Compound; Space group; Functional; Computed band gap [eV]
monoclinic PdP₂Br₂; P2₁/c, No. 14; DFT-r2SCAN; 1.04